| Formula | Symmetry | System | Method | Density of states within about 0.2 eV of the Fermi energy [states/eV per atom] | Average vF [10⁵ m/s] | Degree of spin polarisation around EF [%] | Largest local spin magnetic moment μ_spin [μB] |
|---|---|---|---|---|---|---|---|
| cubic intermetallic MnNiAlSn | F-43m | at the lattice parameters of MnNiGaSn | GGA-PBE | 0.650 | 3.170 | -47.31 | 3.329 |